He + Hg system (two neutral atoms in free space), lowest electronic state found, positive when Hg carries the partial positive charge | scalar-relativistic r2SCAN | electric dipole moment μ(r = 0.35 Å) -0.25 D | electric dipole moment μ(r = 0.4 Å) -0.22 D | electric dipole moment μ(r = 0.45 Å) -1.32 D | electric dipole moment μ(r = 0.5 Å) -1.29 D | electric dipole moment μ(r = 0.6 Å) -1.46 D | electric dipole moment μ(r = 0.7 Å) -1.97 D
an isolated pair of neutral Mg and Ga atoms, lowest electronic state found, positive if the Ga end is positive | scalar-relativistic r2SCAN | electric dipole moment μ(r = 1.8 Å) -1.87 D | electric dipole moment μ(r = 2 Å) -0.98 D | electric dipole moment μ(r = 2.2 Å) -1.18 D | electric dipole moment μ(r = 2.4 Å) -1.28 D | electric dipole moment μ(r = 2.6 Å) -1.31 D